Calculated properties

Compound; Space group; Method; Strongest IR peak position [cm⁻¹]; Band strength A of the most intense IR absorption [km/mol]; ΣI_IR [km/mol]; Highest polar LO phonon frequency [cm⁻¹]; experiment
Au1 Cd1 Rb1 S2; Pcca, #54; r2SCAN+rVV10 and r2SCAN; 202; 274; 757; 349; -
Ba1 P1 Rb1 S4; Pnma, #62; r2SCAN+rVV10 and r2SCAN; 555; 486; 1743; 589; -
K3 O8 Sc1 V2; P-3m1, #164; r²SCAN; 754; 6129; 12959; 1011; -
Ni1 O1; Fm-3m, #225; PBEsol+U; 384; 1112; 1112; 569; zone-centre LO phonon = 580 cm⁻¹ (298 K, green Ni1 O1, infrared)